fluorinated monoclinic ZrO2(001), with 7.5 bridging F per nm², recoil ejection of ZrF2 from the surface, kick along the outward normal to the group ZrF2 as a whole with ligands that it shared with its neighbours, which has 4 Zr-O and 2 F-Zr bonds to the surface and whose Zr lies 1.14 Å below the highest atom, 1.07 nm² cell at 0 K, one trajectory after a recoil of 13.88 eV, the departing fragment being the kicked atoms with any ligands that hung on them, less any that have broken away by r²SCAN molecular dynamics → rise of the departing fragment (at 13.13 fs) 0.58 Å, rise of the departing fragment (at 24.28 fs) 1.01 Å, rise of the departing fragment (at 39.28 fs) 1.51 Å, rise of the departing fragment (at 56.26 fs) 2.01 Å, rise of the departing fragment (at 76.46 fs) 2.51 Å, rise of the departing fragment (at 102.79 fs) 3.01 Å
MoS2 monolayer with S partially exchanged for F (8.6 × 10¹⁴ cm⁻²), recoil ejection of MoF from the surface, Mo at z_top − 1.90 Å (z_top = highest atom), MoF kicked as one unit along the outward normal with its shared ligands, bonded to the surface via 3 Mo-S, 2 Mo-F and 2 F-Mo, A = 1.40 nm², T = 0 K, 10.65 eV recoil, single trajectory, fragment = kicked atoms + ligands that went with them − any that came off by r²SCAN molecular dynamics → rise of the departing fragment (at 14.28 fs) 0.57 Å, rise of the departing fragment (at 31.21 fs) 1.08 Å, rise of the departing fragment (at 50.66 fs) 1.58 Å, rise of the departing fragment (at 69.76 fs) 2.05 Å, rise of the departing fragment (at 89.37 fs) 2.52 Å, rise of the departing fragment (at 112.15 fs) 3.00 Å